Relaxed structures from a DFT study of Ga on Mg's site next to Na on Mg's site in MgO (Fm-3m)

They can include metastable forms and reference structures, such as a clean host or a free molecule. Learned potentials proposed many of the starting structures, and made any amorphous part.

A periodic cell (GaMg78NaO80), relaxed in HSE06:
160
Lattice="4.2019 8.4039 -8.4039 8.4039 8.4039 4.2019 8.4039 -8.4039 4.2019" pbc="T T T"
Mg 4.196 6.308 -6.297
O 6.303 6.296 -6.309
Mg 8.405 6.306 -6.301
Mg 6.3 8.409 -6.296
Mg 8.4 10.504 -6.303
Mg 12.599 0.006 -4.198
O 8.392 2.103 -4.217
Mg 10.505 2.099 -4.218
Mg 4.204 4.203 -4.198
O 6.306 4.202 -4.199
Mg 8.407 4.198 -4.2
O 10.503 4.214 -4.219
O 4.215 6.29 -4.201
Mg 6.302 6.305 -4.198
O 8.405 6.3 -4.201
Mg 10.506 6.302 -4.204
O 12.604 6.304 -4.202
O 6.315 8.392 -4.199
Mg 8.404 8.4 -4.202
O 10.505 8.403 -4.203
O 8.405 10.506 -4.199
Mg 10.503 10.503 -4.203
O 12.597 10.511 -4.197
O 10.51 12.606 -4.213
Mg 12.593 12.606 -4.189
O 10.504 2.108 -2.213
Mg 6.307 0.006 -2.098
O 8.401 -0.002 -2.103
Mg 10.504 0.017 -2.084
O 12.608 -0.002 -2.103
O 2.104 2.103 -2.103
Mg 4.202 2.104 -2.103
O 6.289 2.102 -2.112
Mg 8.419 2.098 -2.085
Mg 12.589 2.099 -2.085
O 14.717 2.102 -2.111
O 4.201 4.201 -2.099
Mg 6.302 4.199 -2.098
O 8.412 4.204 -2.093
Mg 10.504 4.18 -2.112
O 12.595 4.205 -2.094
Mg 14.704 4.199 -2.099
O 16.802 4.205 -2.099
O 6.303 6.303 -2.098
Mg 8.404 6.302 -2.099
O 10.504 6.3 -2.1
Mg 12.603 6.302 -2.1
O 14.703 6.303 -2.102
Mg 16.803 6.305 -2.101
Mg 6.302 8.405 -2.105
O 8.407 8.405 -2.099
Mg 10.505 8.405 -2.105
O 12.604 8.405 -2.101
Mg 14.706 8.401 -2.1
Mg 8.406 10.504 -2.098
O 10.504 10.505 -2.1
Mg 12.601 10.504 -2.1
O 14.703 10.515 -2.107
Mg 10.504 12.607 -2.102
O 12.615 12.605 -2.107
Mg 14.706 12.611 -2.08
Mg 6.306 -2.097 0
O 8.391 -2.114 -0.001
Mg 10.505 -2.116 -0.002
O 10.504 -0.111 0.007
O 2.101 -0.006 -0.007
Mg 4.201 0 0.003
O 6.289 -0.011 -0.001
Mg 8.419 0.016 -0.003
Mg 12.589 0.016 -0.002
Mg 2.098 2.104 0.004
O 4.199 2.101 -0.002
Mg 6.286 2.099 -0.004
O 8.29 2.107 0.006
Na 10.504 2.091 -0.011
O 12.717 2.107 0.007
Mg 14.722 2.098 -0.001
Mg 4.196 4.206 -0.001
O 6.294 4.215 0.01
Mg 8.397 4.184 -0.013
Mg 12.61 4.184 -0.013
O 14.712 4.216 0.01
Mg 16.808 4.207 0
Mg 6.299 6.304 -0.003
O 8.397 6.31 0.006
Mg 10.504 6.329 -0.011
O 12.61 6.31 0.005
Mg 14.708 6.305 -0.001
O 16.807 6.305 -0.001
Mg 18.907 6.308 0.003
Mg 8.398 8.406 -0.002
O 10.505 8.402 0.009
Mg 12.611 8.407 -0.001
O 14.706 8.405 -0.001
Mg 16.811 8.408 0.002
O 18.909 8.393 -0.016
Mg 10.505 10.508 0
O 12.604 10.505 -0.004
Mg 14.71 10.505 0.004
O 10.507 12.601 -0.002
O 10.504 4.31 0.094
Mg 6.304 -4.198 2.099
O 8.402 -4.203 2.097
Mg 10.504 -4.202 2.104
O 6.302 -2.098 2.098
Mg 8.406 -2.102 2.096
O 10.504 -2.115 2.113
Mg 12.602 -2.102 2.097
O 4.2 -0.001 2.101
Mg 6.302 0.002 2.096
O 8.411 0.008 2.102
Mg 10.504 -0.011 2.078
O 12.596 0.008 2.103
O 6.294 2.11 2.113
Mg 8.397 2.088 2.082
Mg 12.61 2.088 2.082
O 14.713 2.11 2.115
Mg 6.279 4.201 2.098
O 8.47 4.207 2.105
Ga 10.504 4.184 2.082
O 12.537 4.207 2.105
Mg 14.729 4.201 2.099
O 16.813 4.201 2.1
O 10.504 6.245 2.117
O 6.307 6.293 2.1
Mg 8.391 6.317 2.1
Mg 12.617 6.317 2.099
O 14.699 6.295 2.101
Mg 16.814 6.307 2.104
O 18.91 6.29 2.088
O 8.413 8.399 2.099
Mg 10.504 8.425 2.105
O 12.595 8.399 2.101
O 10.503 2.195 2.208
O 10.503 4.219 4.142
O 8.416 -6.303 4.188
Mg 8.401 -4.205 4.2
O 10.501 -4.201 4.206
Mg 10.501 -2.101 4.201
O 12.603 -2.097 4.203
Mg 8.404 0.001 4.2
O 10.502 0.002 4.198
Mg 12.602 0.002 4.2
O 14.704 0.001 4.202
Mg 10.502 2.09 4.226
O 12.609 2.107 4.207
Mg 14.705 2.1 4.202
O 16.81 2.101 4.204
Mg 12.615 4.201 4.214
O 14.698 4.202 4.192
Mg 16.808 4.203 4.202
O 8.407 6.3 4.198
Mg 10.502 6.317 4.216
O 12.601 6.298 4.198
O 12.603 -0.001 6.3
Mg 14.703 -0.001 6.301
Mg 12.606 2.1 6.304
O 14.708 2.102 6.297
Mg 16.809 2.104 6.303
O 12.596 4.205 6.295

A periodic cell (GaMg78NaO80, charge -2), relaxed in HSE06:
160
Lattice="4.2019 8.4039 -8.4039 8.4039 8.4039 4.2019 8.4039 -8.4039 4.2019" pbc="T T T"
O 8.402 4.205 -6.303
Mg 4.207 6.314 -6.315
O 6.303 6.287 -6.285
Mg 6.299 8.404 -6.279
O 8.448 8.404 -6.254
O 8.402 12.604 -6.303
O 8.377 2.123 -4.206
Mg 10.516 2.09 -4.212
Mg 4.194 4.199 -4.195
O 6.299 4.202 -4.2
Mg 8.4 4.203 -4.206
O 10.483 4.227 -4.204
O 4.199 6.284 -4.176
Mg 6.295 6.3 -4.2
O 8.399 6.301 -4.2
Mg 10.495 6.304 -4.204
O 6.318 8.404 -4.173
Mg 8.403 8.404 -4.197
O 10.514 8.404 -4.196
O 8.399 10.507 -4.2
Mg 10.495 10.505 -4.204
O 10.483 12.582 -4.204
Mg 6.318 0 -2.099
O 8.384 0.001 -2.086
Mg 10.523 0 -2.126
Mg 4.182 2.081 -2.092
O 6.315 2.114 -2.1
Mg 8.406 2.1 -2.111
O 10.505 2.1 -2.107
Mg 12.611 2.091 -2.113
O 14.707 2.118 -2.083
O 2.1 2.217 -2.1
O 4.213 4.211 -2.098
Mg 6.302 4.2 -2.1
O 8.404 4.198 -2.106
Mg 10.511 4.203 -2.106
O 12.605 4.23 -2.08
Mg 14.7 4.203 -2.104
O 6.304 6.299 -2.103
Mg 8.408 6.294 -2.106
O 10.506 6.295 -2.117
Mg 12.6 6.311 -2.088
O 14.702 6.308 -2.099
Mg 16.804 6.301 -2.098
Mg 6.304 8.404 -2.102
O 8.399 8.404 -2.122
Mg 10.514 8.404 -2.118
O 12.622 8.404 -2.115
Mg 14.7 8.404 -2.104
Mg 8.408 10.515 -2.106
O 10.506 10.513 -2.117
Mg 12.6 10.498 -2.088
O 14.702 10.501 -2.099
Mg 16.804 10.508 -2.098
Mg 10.511 12.605 -2.106
O 12.605 12.579 -2.08
Mg 14.7 12.606 -2.105
O 12.604 0.001 -1.889
Mg 8.422 8.404 -0.053
O 10.519 8.404 -0.126
O 10.504 -4.187 -0.013
Mg 6.307 -2.108 -0.004
O 8.405 -2.096 -0.007
Mg 10.51 -2.096 -0.007
Mg 4.254 0 -0.011
O 6.325 0 0.019
Mg 8.405 0 -0.005
O 10.48 0 0.022
Mg 2.1 2.083 -0.013
O 4.23 2.125 0.005
Mg 6.307 2.109 -0.004
O 8.405 2.097 -0.007
Mg 10.51 2.097 -0.007
O 12.603 2.121 0.026
Mg 14.699 2.104 0.002
Mg 4.203 4.203 0
O 6.306 4.206 -0.002
Mg 8.41 4.201 -0.003
O 10.504 4.188 -0.013
Mg 12.598 4.206 0.007
O 14.703 4.203 0.002
Mg 16.804 4.202 -0.004
Mg 6.311 6.311 0.001
O 8.404 6.279 -0.03
Mg 10.499 6.323 0.019
O 12.605 6.305 0.005
Mg 14.697 6.298 0.006
O 16.781 6.282 -0.004
Mg 18.92 6.315 -0.01
Mg 12.586 8.404 0.026
O 14.705 8.404 -0.014
Mg 16.748 8.404 -0.006
O 18.695 8.404 -0.007
Mg 10.499 10.486 0.019
O 12.605 10.504 0.005
Mg 14.697 10.511 0.006
O 2.315 0.001 0.145
Mg 12.6 0 0.058
O 8.261 8.404 1.884
Mg 6.306 -4.201 2.103
O 8.392 -4.16 2.079
Mg 10.499 -4.186 2.105
Mg 4.197 -2.093 2.096
O 6.305 -2.097 2.102
Mg 8.401 -2.095 2.09
O 10.503 -2.092 2.103
Mg 12.608 -2.111 2.106
Mg 6.305 0 2.109
O 8.401 0 2.106
Mg 10.496 0 2.101
O 12.594 0 2.104
Mg 4.197 2.094 2.096
O 6.305 2.098 2.102
Mg 8.401 2.096 2.09
O 10.503 2.092 2.103
Mg 12.608 2.112 2.106
O 14.708 2.106 2.099
Mg 6.307 4.202 2.103
O 8.392 4.161 2.079
Mg 10.499 4.187 2.105
O 12.617 4.194 2.104
Mg 14.706 4.205 2.102
O 16.808 4.207 2.096
O 10.503 6.188 2.102
O 6.285 6.287 2.096
Mg 8.417 6.322 2.1
Mg 12.586 6.324 2.11
O 14.719 6.291 2.102
Mg 16.81 6.305 2.091
O 18.909 6.305 2.095
Na 10.492 8.404 2.115
O 12.732 8.404 2.096
Ga 8.46 8.405 4.144
O 8.402 -6.09 4.202
O 10.525 -4.16 4.214
Mg 8.407 -4.14 4.198
O 8.404 -2.083 4.2
Mg 10.513 -2.095 4.206
O 12.607 -2.098 4.2
Mg 8.406 0 4.203
O 10.502 0 4.194
Mg 12.604 0 4.194
O 14.665 0 4.153
O 8.404 2.084 4.2
Mg 10.513 2.096 4.206
O 12.607 2.099 4.2
Mg 14.715 2.094 4.203
O 16.808 2.126 4.172
Mg 8.407 4.141 4.198
O 10.525 4.161 4.214
Mg 12.606 4.202 4.202
O 14.71 4.199 4.2
Mg 16.814 4.204 4.199
O 8.402 6.091 4.202
Mg 10.504 6.322 4.189
O 12.634 6.28 4.207
O 12.575 0 6.274
Mg 14.684 0.001 6.3
O 14.689 2.118 6.298
Mg 16.821 2.083 6.301

A periodic cell (GaMg78NaO80), relaxed in DD-r2SCAN (33.3% exact exchange):
160
Lattice="4.1658 8.3316 -8.3316 8.3316 8.3316 4.1658 8.3316 -8.3316 4.1658" pbc="T T T"
O 6.249 6.241 -6.254
Mg 4.16 6.253 -6.242
Mg 8.333 6.251 -6.246
Mg 6.245 8.336 -6.242
Mg 8.328 10.414 -6.248
Mg 12.491 0.006 -4.161
O 8.32 2.084 -4.179
Mg 10.415 2.081 -4.181
Mg 4.168 4.166 -4.162
O 6.252 4.165 -4.163
Mg 8.335 4.161 -4.163
O 10.413 4.177 -4.182
O 4.178 6.236 -4.165
O 8.332 6.245 -4.165
Mg 10.415 6.246 -4.167
O 12.496 6.249 -4.165
Mg 6.248 6.25 -4.161
O 6.26 8.32 -4.163
Mg 8.332 8.327 -4.165
O 10.414 8.33 -4.167
O 8.334 10.415 -4.162
Mg 10.413 10.412 -4.166
O 12.49 10.42 -4.161
O 10.42 12.497 -4.176
Mg 12.485 12.496 -4.152
O 10.414 2.089 -2.191
Mg 6.253 0.005 -2.079
O 8.329 -0.003 -2.085
Mg 10.414 0.017 -2.066
O 12.5 -0.003 -2.085
O 2.085 2.083 -2.085
Mg 4.165 2.085 -2.084
O 6.236 2.083 -2.093
Mg 8.348 2.079 -2.067
Mg 12.48 2.08 -2.067
O 14.59 2.083 -2.092
Mg 10.414 4.142 -2.089
O 4.165 4.164 -2.08
Mg 6.248 4.162 -2.08
O 8.339 4.168 -2.075
O 12.487 4.168 -2.075
Mg 14.577 4.162 -2.081
O 16.658 4.168 -2.081
O 6.248 6.248 -2.08
Mg 8.332 6.247 -2.081
O 10.414 6.246 -2.081
Mg 12.495 6.247 -2.082
O 14.577 6.248 -2.083
Mg 16.659 6.25 -2.083
Mg 6.248 8.332 -2.087
O 8.334 8.331 -2.08
Mg 10.414 8.332 -2.087
O 12.496 8.332 -2.082
Mg 14.579 8.328 -2.081
Mg 8.334 10.413 -2.08
O 10.414 10.414 -2.082
Mg 12.493 10.413 -2.081
O 14.577 10.423 -2.088
Mg 10.414 12.497 -2.084
O 12.507 12.496 -2.089
Mg 14.58 12.501 -2.064
Mg 6.252 -2.079 0.001
O 8.319 -2.096 -0.001
Mg 10.414 -2.099 -0.001
O 10.414 -0.109 0.007
O 2.083 -0.007 -0.007
Mg 4.165 -0.001 0.003
O 6.235 -0.011 -0.001
Mg 8.348 0.015 -0.003
Mg 12.48 0.015 -0.002
Mg 2.08 2.085 0.004
O 4.162 2.082 -0.001
Mg 6.231 2.08 -0.003
O 8.221 2.089 0.006
Na 10.414 2.072 -0.011
O 12.606 2.089 0.007
Mg 14.595 2.08 -0.001
Mg 8.326 4.147 -0.013
Mg 12.501 4.147 -0.013
Mg 4.16 4.169 0
O 6.241 4.178 0.01
O 14.585 4.178 0.01
Mg 16.663 4.169 0
Mg 6.245 6.249 -0.003
O 16.663 6.249 -0.001
O 8.326 6.254 0.006
Mg 10.414 6.274 -0.011
O 12.501 6.254 0.006
Mg 14.581 6.25 0
Mg 18.744 6.253 0.003
Mg 8.326 8.333 -0.002
O 10.414 8.329 0.009
Mg 12.502 8.334 -0.001
O 14.579 8.332 -0.001
Mg 16.667 8.335 0.003
O 18.747 8.32 -0.015
Mg 10.415 10.417 0
O 12.496 10.414 -0.003
Mg 14.583 10.414 0.004
O 10.417 12.492 -0.002
O 10.414 4.269 0.094
Mg 6.25 -4.163 2.082
O 8.33 -4.168 2.079
Mg 10.413 -4.166 2.086
O 6.247 -2.081 2.081
Mg 8.334 -2.084 2.079
O 10.413 -2.097 2.095
Mg 12.494 -2.084 2.08
O 4.164 -0.002 2.083
Mg 6.248 0.001 2.078
O 8.338 0.007 2.085
Mg 10.413 -0.008 2.06
O 12.488 0.007 2.086
O 6.241 2.091 2.094
Mg 8.326 2.069 2.064
Mg 12.501 2.069 2.064
O 14.586 2.091 2.096
Ga 10.413 4.147 2.064
Mg 6.228 4.163 2.08
O 8.4 4.17 2.087
O 12.427 4.17 2.087
Mg 14.599 4.164 2.081
O 16.668 4.164 2.082
O 6.253 6.239 2.082
O 10.414 6.188 2.099
O 14.573 6.24 2.083
O 18.748 6.235 2.071
Mg 8.319 6.262 2.082
Mg 12.509 6.262 2.081
Mg 16.669 6.252 2.087
O 8.34 8.326 2.081
Mg 10.413 8.349 2.087
O 12.487 8.326 2.083
O 10.413 2.177 2.186
O 10.413 4.181 4.104
O 8.343 -6.249 4.153
Mg 8.328 -4.169 4.165
O 10.411 -4.166 4.17
Mg 10.411 -2.084 4.164
O 12.495 -2.08 4.167
Mg 8.332 0 4.164
O 10.412 0.002 4.163
Mg 12.494 0.001 4.164
O 14.578 0 4.166
Mg 10.412 2.071 4.19
O 12.5 2.088 4.171
Mg 14.579 2.081 4.166
O 16.665 2.082 4.168
Mg 12.507 4.164 4.178
O 14.571 4.165 4.157
Mg 16.663 4.166 4.166
O 8.335 6.244 4.162
O 12.492 6.243 4.162
Mg 10.412 6.262 4.181
O 12.495 -0.001 6.246
Mg 14.577 -0.002 6.248
O 14.581 2.083 6.243
Mg 16.665 2.085 6.249
O 12.488 4.167 6.241
Mg 12.498 2.081 6.25

A periodic cell (GaMg78NaO80, charge -2), relaxed in DD-r2SCAN (33.3% exact exchange):
160
Lattice="4.1658 8.3316 -8.3316 8.3316 8.3316 4.1658 8.3316 -8.3316 4.1658" pbc="T T T"
Mg 4.172 6.263 -6.261
O 8.33 4.168 -6.247
O 6.249 6.233 -6.231
Mg 6.243 8.332 -6.222
O 8.373 8.332 -6.202
O 8.33 12.495 -6.247
O 8.303 2.105 -4.169
Mg 10.427 2.069 -4.175
Mg 4.158 4.163 -4.158
O 6.245 4.166 -4.162
Mg 8.328 4.166 -4.168
O 10.394 4.19 -4.167
Mg 6.241 6.246 -4.162
O 8.327 6.247 -4.163
Mg 10.405 6.249 -4.167
Mg 8.331 8.332 -4.16
O 10.422 8.332 -4.16
Mg 12.498 8.332 -4.164
O 8.327 10.416 -4.163
Mg 10.405 10.414 -4.167
O 10.394 12.473 -4.167
O 4.163 6.229 -4.137
O 6.266 8.332 -4.133
Mg 6.263 0 -2.079
O 8.312 0 -2.067
Mg 10.438 0 -2.112
Mg 4.146 2.063 -2.073
O 6.26 2.095 -2.081
Mg 8.335 2.08 -2.093
O 10.416 2.081 -2.089
Mg 12.503 2.069 -2.095
O 14.581 2.099 -2.065
O 2.082 2.196 -2.082
O 4.177 4.174 -2.078
Mg 6.248 4.163 -2.081
O 8.332 4.161 -2.086
Mg 10.421 4.166 -2.088
O 12.497 4.193 -2.062
Mg 14.573 4.166 -2.085
O 6.25 6.245 -2.083
Mg 8.336 6.24 -2.086
O 10.415 6.241 -2.097
Mg 16.659 6.247 -2.078
Mg 12.491 6.256 -2.069
O 14.575 6.253 -2.08
Mg 6.251 8.332 -2.081
O 8.328 8.332 -2.101
Mg 10.422 8.332 -2.099
O 12.511 8.332 -2.095
Mg 14.571 8.332 -2.085
Mg 8.336 10.423 -2.086
O 10.415 10.422 -2.097
Mg 12.491 10.407 -2.069
O 14.575 10.41 -2.08
Mg 16.659 10.417 -2.078
Mg 10.421 12.498 -2.088
O 12.497 12.471 -2.062
Mg 14.573 12.497 -2.085
O 12.501 0 -1.858
O 10.427 8.332 -0.122
O 10.414 -4.151 -0.012
Mg 6.253 -2.09 -0.003
O 8.334 -2.078 -0.006
Mg 10.421 -2.077 -0.006
Mg 4.215 0 -0.01
O 6.27 0 0.019
Mg 8.334 0 -0.005
O 10.391 0 0.024
Mg 2.084 2.069 -0.012
O 4.193 2.106 0.006
Mg 6.253 2.09 -0.003
O 8.334 2.078 -0.006
Mg 10.421 2.077 -0.006
O 12.495 2.103 0.029
Mg 14.573 2.085 0.004
Mg 4.167 4.167 0.001
O 6.252 4.169 -0.001
Mg 8.338 4.163 -0.002
O 10.414 4.151 -0.012
Mg 12.49 4.169 0.008
O 14.577 4.165 0.004
Mg 16.659 4.166 -0.003
O 8.332 6.225 -0.027
O 12.497 6.249 0.006
Mg 14.569 6.243 0.007
O 16.635 6.227 -0.003
Mg 6.257 6.256 0.003
Mg 10.409 6.267 0.02
Mg 18.758 6.263 -0.009
Mg 8.35 8.332 -0.049
Mg 12.477 8.332 0.026
O 14.575 8.332 -0.012
Mg 16.598 8.332 -0.005
O 18.521 8.332 -0.011
Mg 10.409 10.396 0.02
O 12.497 10.414 0.006
Mg 14.569 10.421 0.007
O 2.29 0 0.139
Mg 12.492 0 0.065
O 8.195 8.332 1.876
Mg 6.252 -4.165 2.086
O 8.321 -4.123 2.061
Mg 10.41 -4.149 2.088
Mg 4.161 -2.075 2.079
O 6.251 -2.079 2.085
Mg 8.329 -2.076 2.072
O 10.413 -2.073 2.087
Mg 12.5 -2.093 2.091
Mg 6.25 0 2.091
O 8.328 0 2.088
Mg 10.406 0 2.085
O 12.487 0 2.091
Mg 4.161 2.075 2.079
O 6.251 2.079 2.085
Mg 8.329 2.076 2.072
O 10.413 2.073 2.087
Mg 12.5 2.093 2.091
O 14.582 2.087 2.083
O 8.321 4.123 2.061
Mg 10.41 4.149 2.088
Mg 6.252 4.165 2.086
O 12.509 4.157 2.088
Mg 14.579 4.169 2.085
O 16.664 4.17 2.079
O 10.414 6.136 2.084
O 6.232 6.232 2.079
O 14.592 6.237 2.085
Mg 8.346 6.262 2.081
Mg 12.477 6.269 2.093
Mg 16.666 6.252 2.073
O 18.748 6.251 2.077
Na 10.406 8.332 2.094
O 12.62 8.332 2.079
O 14.542 0 4.122
O 16.663 2.107 4.138
Ga 8.398 8.332 4.098
O 8.334 -6.033 4.163
Mg 8.335 -4.102 4.163
O 10.435 -4.124 4.178
O 8.331 -2.064 4.165
Mg 10.422 -2.077 4.171
O 12.498 -2.081 4.165
O 10.411 0 4.159
Mg 12.496 0 4.161
O 8.331 2.064 4.165
Mg 10.422 2.077 4.171
O 12.498 2.081 4.165
Mg 14.588 2.076 4.169
Mg 8.335 4.102 4.163
O 10.435 4.124 4.178
Mg 12.499 4.165 4.167
O 14.583 4.163 4.165
Mg 16.67 4.169 4.163
O 8.334 6.033 4.163
O 12.525 6.226 4.172
Mg 10.415 6.263 4.154
O 12.464 0 6.22
Mg 14.555 0 6.249
O 14.564 2.099 6.245
Mg 16.677 2.07 6.247

A periodic cell (GaMg78NaO80), relaxed in r2SCAN:
160
Lattice="4.2038 8.4076 -8.4076 8.4076 8.4076 4.2038 8.4076 -8.4076 4.2038" pbc="T T T"
Mg 4.198 6.31 -6.299
O 6.306 6.298 -6.311
Mg 8.409 6.308 -6.303
Mg 6.303 8.412 -6.299
Mg 8.404 10.508 -6.305
Mg 12.605 0.005 -4.199
O 8.396 2.103 -4.218
Mg 10.51 2.099 -4.219
Mg 4.206 4.204 -4.2
O 6.309 4.203 -4.2
Mg 8.411 4.199 -4.201
O 10.508 4.215 -4.22
O 4.216 6.292 -4.203
Mg 6.305 6.307 -4.199
O 8.408 6.302 -4.203
Mg 10.51 6.303 -4.205
O 12.61 6.306 -4.203
O 6.317 8.395 -4.201
Mg 8.408 8.403 -4.203
O 10.509 8.406 -4.205
O 8.409 10.51 -4.2
Mg 10.508 10.507 -4.205
O 12.604 10.515 -4.199
O 10.515 12.611 -4.214
Mg 12.599 12.61 -4.191
O 10.509 2.108 -2.212
Mg 6.31 0.005 -2.098
O 8.405 -0.003 -2.103
Mg 10.509 0.017 -2.084
O 12.614 -0.003 -2.104
O 2.104 2.103 -2.104
Mg 4.204 2.104 -2.103
O 6.293 2.102 -2.112
Mg 8.424 2.098 -2.086
Mg 12.594 2.099 -2.085
O 14.723 2.102 -2.111
O 4.203 4.202 -2.099
Mg 6.305 4.2 -2.099
O 8.416 4.205 -2.094
Mg 10.509 4.18 -2.111
O 12.601 4.206 -2.094
Mg 14.71 4.2 -2.1
O 16.81 4.206 -2.1
O 6.305 6.305 -2.099
Mg 8.408 6.304 -2.099
O 10.509 6.303 -2.1
Mg 12.609 6.304 -2.101
O 14.71 6.305 -2.102
Mg 16.811 6.307 -2.102
Mg 6.305 8.408 -2.105
O 8.41 8.407 -2.099
Mg 10.509 8.408 -2.106
O 12.61 8.408 -2.101
Mg 14.712 8.403 -2.1
Mg 8.41 10.508 -2.099
O 10.509 10.509 -2.101
Mg 12.607 10.508 -2.1
O 14.71 10.519 -2.107
Mg 10.509 12.611 -2.103
O 12.621 12.61 -2.107
Mg 14.713 12.615 -2.08
Mg 6.309 -2.098 0
O 8.395 -2.115 -0.001
Mg 10.51 -2.118 -0.002
O 10.509 -0.11 0.007
O 2.102 -0.007 -0.007
Mg 4.203 -0.001 0.003
O 6.292 -0.011 -0.001
Mg 8.424 0.015 -0.003
Mg 12.594 0.015 -0.002
Mg 2.099 2.104 0.005
O 4.2 2.101 -0.001
Mg 6.288 2.099 -0.003
O 8.296 2.108 0.006
Na 10.509 2.091 -0.01
O 12.721 2.108 0.007
Mg 14.728 2.098 -0.001
Mg 4.198 4.207 0
O 6.297 4.216 0.01
Mg 8.402 4.185 -0.013
Mg 12.615 4.185 -0.013
O 14.719 4.216 0.01
Mg 16.816 4.208 0
Mg 6.302 6.306 -0.003
O 8.402 6.311 0.006
Mg 10.509 6.331 -0.011
O 12.616 6.312 0.006
Mg 14.714 6.307 0
O 16.815 6.307 -0.001
Mg 18.915 6.31 0.003
Mg 8.402 8.409 -0.002
O 10.51 8.405 0.009
Mg 12.616 8.41 -0.001
O 14.713 8.408 -0.001
Mg 16.819 8.411 0.002
O 18.918 8.396 -0.015
Mg 10.51 10.512 0
O 12.61 10.509 -0.003
Mg 14.716 10.509 0.004
O 10.512 12.606 -0.002
O 10.509 4.309 0.09
Mg 6.307 -4.201 2.101
O 8.406 -4.206 2.098
Mg 10.508 -4.204 2.105
O 6.305 -2.1 2.099
Mg 8.41 -2.103 2.098
O 10.508 -2.117 2.114
Mg 12.608 -2.103 2.099
O 4.202 -0.002 2.102
Mg 6.305 0.001 2.097
O 8.415 0.006 2.104
Mg 10.508 -0.011 2.078
O 12.602 0.007 2.105
O 6.297 2.11 2.114
Mg 8.401 2.088 2.082
Mg 12.615 2.088 2.083
O 14.72 2.11 2.116
Mg 6.283 4.201 2.099
O 8.471 4.208 2.106
Ga 10.508 4.184 2.082
O 12.545 4.208 2.106
Mg 14.735 4.202 2.1
O 16.82 4.202 2.101
O 10.509 6.249 2.118
O 6.31 6.296 2.101
Mg 8.395 6.319 2.101
Mg 12.623 6.319 2.1
O 14.706 6.297 2.102
Mg 16.821 6.309 2.106
O 18.919 6.292 2.09
O 8.416 8.402 2.1
Mg 10.508 8.428 2.106
O 12.601 8.402 2.102
O 10.508 2.192 2.207
O 10.508 4.219 4.147
O 8.419 -6.306 4.191
Mg 8.404 -4.208 4.203
O 10.506 -4.204 4.208
Mg 10.506 -2.103 4.203
O 12.609 -2.099 4.205
Mg 8.408 0 4.202
O 10.507 0.002 4.201
Mg 12.607 0.001 4.202
O 14.711 0 4.204
Mg 10.507 2.09 4.229
O 12.614 2.107 4.209
Mg 14.712 2.1 4.204
O 16.817 2.101 4.206
Mg 12.621 4.202 4.216
O 14.704 4.203 4.195
Mg 16.815 4.204 4.204
O 8.411 6.301 4.2
Mg 10.507 6.319 4.218
O 12.606 6.3 4.2
O 12.608 -0.001 6.303
Mg 14.71 -0.002 6.305
Mg 12.612 2.1 6.307
O 14.714 2.102 6.3
Mg 16.817 2.104 6.306
O 12.602 4.206 6.298
